isolated Cr adatom at the B-type step (triangular microfacet) on Ir(111) | RPBE | E_step − E_terrace (adatom at the lower step edge): -0.610 eV
2H-stacked WS2 (P63/mmc) in which ruthenium substitutes for 4.17% of the tungsten atoms (impurity density 7.7×10²⁰ cm⁻³), bulk layered crystal, periodic array of neutral dopants, at the undoped r2SCAN+rVV10 lattice, second-lowest competing form, site symmetry m | r2SCAN+rVV10 (remark: not checked against measurements) | energy difference from the preferred form (site symmetry mm2): 0.33 eV | mean Ru nearest-neighbour bond length: 2.459 angstrom | smallest interatomic separation between Ru and its nearest neighbors (NN): 2.309 angstrom | longest bond length around Ru: 3.036 angstrom | displacement of the Ru atom from its ideal lattice site: 0.28 angstrom
a-InZnO (In:Zn = 5:1), O atom (bonded to 3 In and 1 Zn; 3.71 Å from the defect) at an O vacancy (charge 0; the missing O was bonded to 3 In; nearest metals In at 1.8 Å, In at 1.9 Å, In at 2.2 Å, Zn at 3.4 Å and Zn at 3.5 Å) | r2SCAN (remark: not checked against measurements; a learned potential made the glass; it may ionize in a larger cell; includes a lasting rearrangement of the glass; with the core hole its sign may differ) | ΔEB(O 1s, initial state) with respect to the pristine-film O average: -0.14 eV | O 1s binding energy shift in the initial-state approximation, relative to the same atom without the defect: -0.19 eV
amorphous In-Ga-Zn oxide (In:Ga:Zn = 1:3:6), H atom (neighbours Zn at 1.64 Å (which has 3 O), Zn at 1.68 Å (3 O); nearest O at 2.86 and 2.88 Å) at an O vacancy holding two H (charge +2; as one H on metal and a hydroxyl; the missing O was bonded to 4 Zn; nearest metals Zn at 1.8 Å, Zn at 2.1 Å, Zn at 2.7 Å, Zn at 2.9 Å and Ga at 3.5 Å) | HSE06 on r2SCAN geometries (remark: such values missed their lab check, which had only other elements; a learned potential made the glass) | ²H C_Q: 0.067 MHz | EFG asymmetry parameter η: 0.44